Q: What does DFT-r2SCAN give for H solute at the Σ5(210)[001] STGB in fcc Al (Γ = 1/0.89 atoms/nm²) (remark: this method missed its lab check)?
A: The segregation energy from an interstitial site in bulk Al (negative if bound) (most stable site) is -0.36 eV.